Computed values

crystal  space group  theory  surface energy σ [J/m2]
Hf3C2N(10-13) surface  P-3m1  r²SCAN+rVV10  2.48